Calculated properties

## Ti2AlN (P63/mmc), Ir migration by the interstitial mechanism
optB86b-vdW on r²SCAN geometries results
remark: not checked against measurements
migration barrier (within the (001) plane): 0.31 eV
upper bound on the migration barrier (in all three dimensions): 8.95 eV
solution energy at the highest saddle (against bulk Ir): 1.11 eV